Calculated properties

1. interstitial H at the (110) twin boundary in monoclinic HfO2, charge +1, one solute atom per 1.15 nm²: HSE06 (remark: not checked against measurements; no finite-size charge correction) segregation energy of the most favorable segregation site, with respect to an interstitial site in bulk HfO2 (negative for binding) -0.26 eV